Computed values

compound	symmetry	system	theory	remark	result	experiment
langasite-type lanthanum gallogermanate	-	-	G0W0 with spin-orbit coupling	-	theoretical energy band gap 5.84 eV	-
orthorhombic scandium digermanide	Cmcm	(150) surface plane	r²SCAN	-	WF 4.30 eV	-
PbSc2S4	Pnma	-	r²SCAN	-	total magnetic moment per atom 0.00 Bohr magnetons per atom	-
tetragonal ordered Mg0.8Cd0.2S	I-4	-	r2SCAN+rVV10	-	ΔEf -1.48 eV atom⁻¹	-
wurtzite copper(I) iodide	P6_3mc	-	HSE	-	theoretical energy band gap 2.64 eV	CuI (F-43m): band gap 3.0 eV (approximate)
Nd2ThPt2	R-3	interstitial H	r²SCAN	4f moments left out	H–host binding energy for a single guest atom 1.03 eV; ΔV_rel(H_i) -1.6 Å3; change in the cell's net magnetic moment due to a single hydrogen interstitial 0.00 μB	-
monoclinic CsNaMnAs2O6	P2_1	-	r2SCAN+U	-	shear modulus 11 GPa; Young's modulus 31 GPa	-
orthorhombic ReRh	Pmma	-	r²SCAN	-	total magnetic moment per atom 0.00 Bohr magnetons per atom	-
tetragonal AcSi2	I4_1/amd	-	r2SCAN+rVV10	-	total magnetic moment per atom 0.00 Bohr magnetons per atom	-
tetragonal Ba15Ti16N32	P4mm	-	r²SCAN	-	total magnetic moment per atom 0.00 Bohr magnetons per atom	-
hexagonal TaWC2	P6_3/mmc	-	r²SCAN	-	mass per unit volume 15.11 g/cc; formation energy with respect to competing phases 193 meV/atom; cohesive energy 8.03 eV atom⁻¹; density of states at the Fermi energy 0.44 per eV per atom	-
monoclinic Li4MoO5	C2/c	ion: O, by: vacancy, directions: 1	r2SCAN+U (on a learned potential's structures, which DFT didn't relax again where its forces were small, with any size correction from that potential's own relaxations)	-	O vacancy migration barrier along the lowest-energy path 1.47 eV	-
cubic NaPd3	Pm-3m	-	r²SCAN	-	shear modulus 37 GPa; Young's modulus 101 GPa	-
MgHfF6	Fm-3m	-	r²SCAN	-	B0 83 GPa	-
Hf2ZrO6	P-31m	-	HSE	-	theoretical lowest direct bandgap 5.42 eV; theoretical fundamental gap including spin–orbit effects 5.12 eV	-
tetragonal NbRh4Be3	P4/mmm	(112) surface plane	RPA, on RPBE's structures	-	RPA adsorption energy of CO -1.51 eV	-
chalcopyrite copper aluminum disulfide	-	Be_Al center	the study of a defect (r2SCAN+rVV10, against HSE06's band edges)	-	defect formation energy at mid-gap under the most favorable growth conditions -0.41 eV	-
tetragonal Hf5Au10Zn3In2	I4/mmm	(103) surface plane	r²SCAN	-	surface formation energy 1.33 J/m2	-
orthorhombic Mn5RuN2	Cmmm	-	r²SCAN	-	mass per unit volume 7.04 g/cc; formation energy with respect to competing phases 32 meV/atom; cohesive energy 4.39 eV atom⁻¹; density of states at the Fermi energy 0.26 per eV per atom	-
rhombohedral La24Cu21Sb32	R3	-	r²SCAN	-	ΔEf -0.98 eV atom⁻¹	-
orthorhombic NaCu2Ta4O12	Pmmn	-	r²SCAN	-	ΔEf -2.56 eV atom⁻¹	-
K4CaI6	R-3c	-	r²SCAN	-	B0 12 GPa	-
Mg2Hf3N	R3m	interstitial He	r²SCAN	-	He–host binding energy for a single guest atom -1.91 eV; ΔV_rel(He_i) 6.5 Å3; change in the cell's net magnetic moment due to a single helium interstitial -1.44 μB	-
orthorhombic V3Pd22In7	Cmmm	-	r²SCAN	the magnetic order is undecided	maximum magnetic moment on an individual atom 1.39 μB; μ0M 0.00 T; absolute spin polarisation at the Fermi level 0.00 %	-